With r2SCAN, we obtain for WGaSi [P6_222] a net moment of 0.00 μB per atom.